DFT results

AlGa2In2P5 (space group No. 160) | PBEsol | lowest optical-branch frequency at the BZ center (negative for an imaginary mode): 42.42 cm⁻¹
BaN3V (space group No. 63) | PBEsol | lowest optical-branch frequency at the BZ center (negative for an imaginary mode): -375.8 cm⁻¹
CdO5SiSn (space group No. 15), uniaxially strained by -2.4% along [001] | r2SCAN | lowest optical-branch frequency at the BZ center (negative for an imaginary mode): 24.58 cm⁻¹ | direction-averaged optical dielectric constant: 3.501 | directionally averaged long-wavelength refractive index: 1.871
AsSeF (space group P21/m) | HSE06+D3(BJ) | lowest optical-branch frequency at the BZ center (negative for an imaginary mode): 60.37 cm⁻¹
cubic perovskite O3SiSr, at 15 GPa | r2SCAN | lowest optical-branch frequency at the BZ center (negative for an imaginary mode): 284.0 cm⁻¹ | direction-averaged optical dielectric constant: 3.635 | directionally averaged long-wavelength refractive index: 1.907 | Δn (n_e − n_o): 0.000; vs expt.: O3SiSr (monoclinic) at ambient pressure: refractive index 1.637 (at 589 nm, larger of two listed indices)
Mo5Nb2Ta (space group No. 139) | PBEsol | lowest optical-branch frequency at the BZ center (negative for an imaginary mode): 153.3 cm⁻¹ | 300 K lattice-scattering resistivity in the basal plane: 4.390 μΩ·cm | phonon resistivity ρ_ph parallel to c at room temperature: 4.417 μΩ·cm | electron-phonon coupling constant λ: 0.254 | electron mean free path λ (300 K): 17.80 nm
Bi2Ca3 (space group No. 164) | PBEsol | lowest optical-branch frequency at the BZ center (negative for an imaginary mode): 60.21 cm⁻¹
Au2Ga2Zn (space group No. 164), in the Pt2ZnGa2 lattice | PBEsol | lowest optical-branch frequency at the BZ center (negative for an imaginary mode): 51.07 cm⁻¹
AgF6Sn (space group No. 2), under biaxial strain of +3% in the (001) plane | LDA | lowest optical-branch frequency at the BZ center (negative for an imaginary mode): 110.0 cm⁻¹
Ag2I4InTl (space group No. 10) | r2SCAN | lowest optical-branch frequency at the BZ center (negative for an imaginary mode): 19.50 cm⁻¹ | direction-averaged optical dielectric constant: 6.580 | directionally averaged long-wavelength refractive index: 2.565
2-MnP4 (space group No. 2), +2% biaxial strain parallel to (010), zero out-of-plane strain | r2SCAN | lowest optical-branch frequency at the BZ center (negative for an imaginary mode): 173.3 cm⁻¹
Ca4SSe3 (space group Cmmm), -3.6% biaxial strain in the (001) plane | r2SCAN | lowest optical-branch frequency at the BZ center (negative for an imaginary mode): 86.08 cm⁻¹ | direction-averaged optical dielectric constant: 5.096 | directionally averaged long-wavelength refractive index: 2.257
CdClLiSe (space group No. 160) | PET-OMAD-S (machine-learned potential) | lowest optical-branch frequency at the BZ center (negative for an imaginary mode): 45.96 cm⁻¹ | isotropic average of the lattice thermal conductivity tensor at room temperature: 2.686 W/m·K | κ_lat ⊥ c at room temperature: 3.012 W/m·K | κ_L along the c axis at room temperature: 2.034 W/m·K | lattice thermal conductivity (κ_xx + κ_yy + κ_zz)/3 at room temperature with one isotope per element: 2.715 W/m·K
wurtzite CdS (space group No. 186), -2.25% uniaxial deformation along [1-100], cell otherwise fixed | PET-OMAD-S (machine-learned potential) | lowest optical-branch frequency at the BZ center (negative for an imaginary mode): 38.25 cm⁻¹
In2Se (space group No. 164) | r2SCAN | lowest optical-branch frequency at the BZ center (negative for an imaginary mode): 80.72 cm⁻¹
Ag2CsO8P2Sc (space group No. 164) | PBEsol | lowest optical-branch frequency at the BZ center (negative for an imaginary mode): -189.6 cm⁻¹ | direction-averaged optical dielectric constant: 3.806 | directionally averaged long-wavelength refractive index: 1.951 | Δn (n_e − n_o): -0.034